the gas-phase reaction CuMe → Cu + Me
functional: CCSD(T)//PBE0-D3(BJ)
remark: the program warned about an electronic state
bond strength as the dissociation enthalpy at T = 298 K: 246.7 kJ mol⁻¹